With PBEsol ΔSCF on r2SCAN+rVV10 geometries, we obtain for an F atom (bonded to Si and Ti of the surface) of reacted SF4 (split into S (on Si and Ti), 3 × F (on Ti) and F (on Si and Ti)) on clean (001)-oriented C54 TiSi$_{2}$ surface (at a coverage of 0.64/nm²) (remark: not checked against measurements; the thin slab distorts; the surface is metastable, as it has a lower form; other products may be lower) a ΔE$_{B}$(F 1s) + Φ(adsorbate-free surface), relative to the average over 4 F bonded to S in gaseous SF$_{4}$ of -4.87 eV.
With r2SCAN, we obtain for one additional F atom incorporated in an amorphous Ta$_{4}$N matrix (mean over cells, migration-limiting transition state of the easiest endless route) (remark: a learned potential made the glass) a closest host-atom distance from F of 2.08 Å and a coordination number of F of 3.7.
Calculations on the aqueous cleavage of the Sn-O bond of Sn(OH)3-OIn(OH)2(H2O) (a cluster model of an oxide of In, Ga, Zn or Sn, such as IGZO or ITO) by H2O2 (keeping its O-O bond) (3 additional explicit waters, etchant concentration 1 mol/L, via initial coordination of the entering group to the metal) with ωB97M-V/SMD//B3LYP-D4 (remark: this method missed its lab check; the metal has fewer neighbors than in many solids, so may react far more easily than its film; the metal may hold too few waters; ωB97M-V's barriers on metals are below measured ones; forms with a further bridge, which can be much lower, were left out) yield an electronic part (gas phase) of the Gibbs activation barrier at 25 °C of 0.4 kJ/mol, an implicit solvation contribution to the free energy barrier at 25 °C of 48.5 kJ/mol, a ZPE correction to the activation free energy at 25 °C of 1.7 kJ/mol, a thermal enthalpy part of the Gibbs energy barrier at 25 °C of -3.6 kJ/mol and an entropic contribution (−TΔS‡) to the Gibbs free energy of activation at 25 °C of 6.8 kJ/mol.
Calculations on outdiffusion of atomic nitrogen at the silicon/titanium-terminated Ti$_{5}$Si$_{3}$(0001) surface (2.1 N atoms/nm², from the lowest-energy site at a depth of 2.15–4.3 Å to the lowest-energy site within 2.15 Å below the surface) with RPBE + harmonic transition-state theory on rescaled rev-vdW-DF2 geometries and vibrations (remark: not checked against measurements) yield a decadic logarithm of the 200 °C rate coefficient in s⁻¹ of -19.6, a decadic logarithm of the 300 °C rate coefficient in s⁻¹ of -13.9 and a decadic logarithm of the 400 °C rate coefficient in s⁻¹ of -9.9.